Calculated properties

Task: estimate the DD-RSH-CAM result for orthorhombic Ca₂Al₂O₅ (C2A) (Ima2, No. 46).
Answer: calculated largest gap near EF 7.230 eV and calculated highest occupied to lowest unoccupied eigenvalue gap 7.230 eV

Task: estimate the PET-OMat-S (machine-learned potential) result for the neutral v_Mn defect (8-fold site) in tetragonal Ti₂WMn₃ intermetallic (P4/mmm, No. 123) (relative to the pure elements, supercell of 24 atoms).
Answer: E_form 1.99 eV

Q: What does rev-vdW-DF2 give for the Sb_As defect (9-fold site) in hexagonal SrRh₆As₄ (strontium rhodium arsenide) (P6̄m2, No. 187) (substitution level 1/12)?
A: The electronic DOS in a window of about ±0.4 eV centered on the Fermi energy is 0.506 states/eV per atom.

Task: estimate the r2SCAN result for Ta2Nb5Rh (I4/mmm).
Answer: length of lattice vector a 4.601 Å and length of lattice vector c 13.13 Å

Q: What does optPBE-vdW give for BaPdS2 (Cmcm)?
A: The average volume per atom is 26.1 Å³/atom.

Task: estimate the r2SCAN result for orthorhombic Mo₄IrPt₂Ni intermetallic (Amm2, No. 38).
Answer: length of lattice vector a 4.455 Å, unit-cell parameter b 5.492 Å, length of lattice vector c 9.587 Å, crystal density 14.51 g/cm^3, average nearest-neighbor distance 2.719 Å and Ir–neighbour distance averaged over the 12 closest atoms 2.748 Å

Q: What does SevenNet-0 (machine-learned potential) give for tetragonal BaCu₂O₂ (barium copper oxide) (I4₁/amd, No. 141)?
A: The enthalpy of formation is -1.38 eV/atom.

Q: What does r2SCAN give for Ga4BAs4Sb (R3m)?
A: The average volume per atom is 22.1 Å³/atom.

Task: estimate the LDA result for the (11-20) surface of Li4SrAs2 (R-3m) (6.6 Å film).
Answer: electron affinity χ 3.52 eV

Task: estimate the PBEsol result for the (1 1 0) facet of cubic SrB₆ (strontium boride) (Pm3̄m, No. 221) (14.8 Å thin film).
Answer: work function 4.94 eV
Experiment gives SrB6 (Pm-3m) a work function of 2.67 eV (thermionic emission).

Task: estimate the MACE-MPA-0 (machine-learned potential) result for MnPd4Cu4 (I4/mmm).
Answer: incompressibility 145 GPa

Q: What does r2SCAN give for the (0 1 0) facet of monoclinic NbWAl₆ intermetallic (C2/m, No. 12) (7.7 Å thin film)?
A: The average nearest-neighbor distance is 2.642 Å, the film thickness (nucleus to nucleus) is 5.787 Å and the minimum interatomic distance is 2.547 Å.

Task: estimate the SevenNet-0 (machine-learned potential) result for the neutral Teᵢ defect in rhombohedral K₂SnTeO₆ (R3, No. 146) (relative to the pure elements, supercell of 30 atoms).
Answer: E_form 2.94 eV

Task: estimate the SevenNet-l3i5 (machine-learned potential) result for the N_C defect (next to 1 Si and 3 Ti) in trigonal Ti₂SiMoC₄ (P3m1, No. 156) (substitution level 1/16).
Answer: substitution energy -3.04 eV

Task: estimate the HSE06 result for the (1 1 0) facet of tetragonal Mg₂CdN₂ (magnesium cadmium nitride) (I4/mmm, No. 139) (6.6 Å thin film).
Answer: calculated energy band gap 1.43 eV

Q: What does r²SCAN+D3(BJ)-ATM give for orthorhombic YCu₄Ga intermetallic (Cmmm, No. 65)?
A: The electronic DOS in a window of about ±0.4 eV centered on the Fermi energy is 0.454 states/eV per atom.

Task: estimate the LDA result for Ni2GeO4 (Fd-3m).
Answer: largest atomic spin magnetic moment 1.527 Bohr magnetons
As measured, it has an ordered moment of 2.2 μB (cubic, for Ni, 4.2 K).

Q: What does HISS+SOC give for the (0 0 1) facet of tetragonal Sc₂As (scandium arsenide) (P4/nmm, No. 129) (14.8 Å thin film)?
A: The calculated energy band gap is 0.00 eV.

Task: estimate the HSE06 result for the (110) surface of Zr4FeCu3 (P4/mmm) (6.8 Å film).
Answer: net spin moment 0.25 μB per atom

Q: What does r²SCAN-L give for tetragonal Ag₄SnSb (silver tin antimonide) (P4/mmm, No. 123)?
A: The calculated energy band gap is 0.00 eV.

Task: estimate the PET-MAD-S 1.6 (machine-learned potential) result for cubic LaIrGe (lanthanum iridium germanide) (P2₁3, No. 198).
Answer: longitudinal wave velocity of the polycrystalline aggregate 3.457 km/s, polycrystalline transverse sound velocity 1.327 km/s and elastic-constant Debye temperature TD 157.6 K

Task: estimate the HISS result for the (100) surface of YFe2Ge2 (I4/mmm) (3.9 Å film).
Answer: net spin moment 1.00 μB per atom

Q: What does HSE06 give for the (1 0 0) facet of tetragonal Ir₄Pt₅ intermetallic (I4/mmm, No. 139) (16.5 Å thin film)?
A: The work function is 5.19 eV.

Q: What does BEEF-vdW give for Ni substituting for In in InN (F-43m) (6.25% Ni)?
A: The total spin magnetic moment of the cell is 2.926 Bohr magnetons and the largest atomic spin magnetic moment is 1.585 Bohr magnetons.